| formula | system | method | remark | result |
|---|---|---|---|---|
| bare tetragonal SrTiO3(001), TiO2-ended | ordered monolayer of the amine C12H27N (R-NH2 → RNH2*, R = dodecyl) | BEEF-vdW on rev-vdW-DF2 geometries | this kind of calculation missed its lab check | grafting density that minimizes the energy per molecule (candidates 3.3 and 4.95) 3.30 molecules/nm² |
| 4H-SiC(0001), with one OH on each top Si atom | ordered monolayer of the aminosilane C10H16F9NSi (O-H* + R-SiMe2(NMe2) → O-SiMe2R* + HNMe2, R = 1H,1H,2H,2H-perfluorohexyl) | r2SCAN+rVV10 on rev-vdW-DF2 geometries | this kind of calculation missed its lab check; on the hexagonally stacked one of this polytype's two terraces | most favourable monolayer density in terms of energy per molecule (of 2.04, 2.44 and 3.05) 2.04 molecules/nm² |